DFT results

A neutral vacant arsenic site (Va_As) (next to 4 Al) in GaAl3As2P2 (Pm) (32-site supercell) was studied in r2SCAN, where its total magnetic moment per cell equals 0.999 μ_B and its highest spin magnetic moment among all atomic sites equals 0.058 μ_B.
Substitutional arsenic on the oxygen site (As_O) (next to 1 Te) in γ-TeO2 (substitution level 1/16) was studied in WC, where its total magnetic moment per cell equals 1 μ_B and its highest spin magnetic moment among all atomic sites equals 0.310 μ_B.
Within HSE06, a neutral lithium interstitial (Li_i) in Rb2LiVBr6 (P-3m1) (30-site supercell) is found to have a total magnetic moment per cell of 7 μ_B and a highest spin magnetic moment among all atomic sites of 2.317 μ_B.
Within LAK, a neutral vacant nitrogen site (Va_N) in CdHgC4N4S4 (P1) (28-site supercell) is found to have a total magnetic moment per cell of 1 μ_B and a highest spin magnetic moment among all atomic sites of 0.301 μ_B.
Within PBEsol+SOC, substitutional palladium on the yttrium site (Pd_Y) in M-type YTaO4 (substitution level 1/4) is found to have a total magnetic moment per cell of 0.991 μ_B, a highest spin magnetic moment among all atomic sites of 0.561 μ_B and a largest absolute orbital contribution to an atom's magnetic moment of 0.059 μ_B.
Substitutional chlorine on the oxygen site (Cl_O) (next to 2 Si) in V2Si2O7 (Fd-3m) (substitution level 1/28) was studied in r2SCAN, where its total magnetic moment per cell equals 17 μ_B and its highest spin magnetic moment among all atomic sites equals 1.965 μ_B.
Se substituting for I (site 1 of 2) in Na2GaI3 (C2/m) (1 in 15) was studied in PBEsol, where its total magnetic moment per cell equals 1 μ_B and its highest spin magnetic moment among all atomic sites equals 0.160 μ_B.
Substitutional lead on the indium site (Pb_In) (site 3 of 5) in In5P2Sb3 (Cm) (substitution level 1/15) was studied in optPBE-vdW (remark: doubtful: the moment doesn't fit the electron count, so bands are partly filled on this k-mesh), where its total magnetic moment per cell equals 0.553 μ_B and its highest spin magnetic moment among all atomic sites equals 0.067 μ_B.
Substitutional silicon on the phosphorus site (Si_P) (site 2 of 5) in In6P5As (Pm) (substitution level 1/10) was studied in PBEsol (remark: doubtful), where its total magnetic moment per cell equals 0.165 μ_B and its highest spin magnetic moment among all atomic sites equals 0.028 μ_B.
Within vdW-DF-cx, substitutional vanadium on the hafnium site in HfO2 (P42/nmc) (25% V substitution) is found to have a total magnetic moment per cell of 1 μ_B and a highest spin magnetic moment among all atomic sites of 0.912 μ_B.
Substitutional cobalt on the titanium site (Co_Ti) in columbite TiO2 (substitution level 1/8) was studied in mBEEF, where its total magnetic moment per cell equals 1 μ_B and its highest spin magnetic moment among all atomic sites equals 0.529 μ_B.
A neutral vacant germanium site (Va_Ge) in half-Heusler TiPdGe (48-site supercell) was studied in r2SCAN, where its total magnetic moment per cell equals 2 μ_B and its highest spin magnetic moment among all atomic sites equals 0.292 μ_B.